Computed values

At the r2SCAN level, a CaCo2P2(100) slab in P4/nmm, tetragonal (7.7 Å thick) shows a surface energy per unit area of 1.2 J m-2. At the r2SCAN+SOC level, a S3SeSnTi(110) slab in Imm2, orthorhombic (10.1 Å thick) shows an ionisation energy of 5.9 eV. According to PBEsol, a NaO4PrTi(100) slab in P4/nmm, tetragonal (9.3 Å thick) has a WF of 2.4 eV. At the HSE06 level, N6S2TeZr6 in P-31m, trigonal shows a CBM effective mass of 0.40 m₀. At the TASK level, CdPb3SSe3 in P4mm, tetragonal shows a calculated band-gap energy of 0.7 eV. According to HISS, Se_{O} in alpha-quartz germanium dioxide (dopant: Se, 4.17%) has a calculated largest energy gap near the Fermi level of 4.390 eV and a calculated HOMO-LUMO energy gap ΔEHL of 4.390 eV. In experiments on undoped GeO2 (hexagonal, quartz type, P3121), the band gap is 6.6 eV. According to r2SCAN, a Mo8Nb(110) slab in I4/mmm, tetragonal (6.7 Å thick) has a WF of 4.7 eV. At the MACE-MPA-0 (machine-learned potential) level, OSc2Zr in Cmmm, orthorhombic shows a mean atomic volume of 17 Å³/atom. According to PBEsol, a F6MoZn(11-20) slab in R-3, rhombohedral (7.8 Å thick) has a surface energy per unit area of 0.5 J m-2. According to PBEsol, BaO8Sr5Zr in Immm, orthorhombic has a bulk modulus K of 91 GPa. At the r2SCAN level, Sn substituting for Al in Zr5AlC2 in P-6m2 (1 in 4) shows a near-Fermi-level density of states (DOS, window half-width ≈ 0.4 eV) of 0.482 states/eV per atom. At the HSE12s level, Pd substituting for Cu in a sheet of Cu2SnCl6 (1 in 8) (remark: doubtful) shows an EA of 4.4 eV. At the r2SCAN level, a FeGa2Ni5(100) slab in I4/mmm, tetragonal (5.5 Å thick) shows a WF of 4.6 eV. According to PBEsol+DMFT, Pt_{Ir} (site 1 of 2) in Al2CoHf2Ir2Ni in P-4m2, tetragonal (1 of 8 replaced) has a largest screened d-shell local moment in the paramagnetic phase of 0.773 Bohr magnetons and a maximum short-time (τ = 0) d-shell moment of 1.534 Bohr magnetons. According to PBEsol+U, GdSbO4 in P2/c has a largest local magnetic moment (spin contribution) of 6.848 Bohr magnetons. According to optB88-vdW, AlAuS2 in R-3m, rhombohedral (remark: doubtful: it includes the strain energy of another functional's geometry) has a formation enthalpy of -0.9 eV per atom. According to vdW-DF-C09, an Ag3Mg3Zn2(100) slab in Immm, orthorhombic (8.3 Å thick) (remark: doubtful) has a near-Fermi-level density of states (DOS, window half-width ≈ 0.2 eV) of 0.227 states/eV per atom. According to r2SCAN, a H6K2NiPd(11-20) slab in P-3m1, trigonal (11.2 Å thick) has a near-Fermi-level density of states (DOS, window half-width ≈ 0.2 eV) of 0.071 states/eV per atom. At the PBEsol level, a (10-10) film of ScInTe2 (about 11 Å thick (on the ordered crystal's own axes), with Ag for the outermost In) shows an average nearest-neighbor distance ⟨dNN⟩ of 2.825 Å, a thickness between the outermost atoms of 10.02 Å and a substituent–host nearest-neighbor distance in the film of 2.743 Å. At the PBEsol level, B6Co4O13 in I-43m, cubic (remark: not the ground state) shows a largest local magnetic moment (spin contribution) of 2.446 Bohr magnetons. According to r2SCAN, a Pb4S5Sn(11-20) slab in R-3m, rhombohedral (6.2 Å thick) has an EA of 3.8 eV. At the PET-MAD-S 1.6 (machine-learned potential) level, the (010) surface of NbMo4 in Fmmm (6.7 Å film) shows a surface energy per unit area of 2.8 J m-2. At the M11-L level, Si7C in Pm shows a near-Fermi-level density of states (DOS, window half-width ≈ 0.4 eV) of 0.044 states/eV per atom. According to SevenNet-0 (machine-learned potential), a BaInPt2Sn(010) slab in P21/m, monoclinic (9.3 Å thick) has a surface energy per unit area of 0.5 J m-2.